{"compound": "hexalithium uranate", "space_group": "R-3m", "system": "+2% biaxial strain parallel to (0001)", "method": "TASK", "remark": "doubtful", "hole conductivity effective mass (directional harmonic mean) [m_e]": 2.490}
{"compound": "orthorhombic SnTi3", "system": "-1.5% biaxial strain parallel to (001)", "method": "hybrid DFT (HSE06)", "average volume per atom [Å³ per atom]": 17}
{"compound": "F6RbU", "space_group": "R-3", "method": "LDA+U", "remark": "doubtful", "B0 [GPa]": 24}
{"compound": "IrO8PTl2", "space_group": "Cmmm", "method": "MACE-MPA-0 (machine-learned potential)", "remark": "without LO-TO splitting", "highest phonon wavenumber at q = 0 (without LO–TO splitting) [cm^-1]": 698}
{"compound": "CaMnRuSi2", "space_group": "I-4m2", "system": "UUD spin structure", "method": "DFT (r2SCAN)", "net spin moment [μB per atom]": 0.2}
{"compound": "FeGeMnRh", "space_group": "F-43m", "method": "DFT (LDA)", "orbital moment of the most magnetic element [μB]": 0.038}
{"compound": "Ga5Ru4Zn", "space_group": "P4/mmm", "method": "AM05", "average DOS within approximately ±0.2 eV of the Fermi level [states/eV per atom]": 0.579}
{"compound": "ordered PbS0.5Se0.5", "system": "isolated sheet", "method": "DFT (r2SCAN)", "remark": "doubtful", "hole conductivity effective mass (directional harmonic mean) [m_e]": 0.227}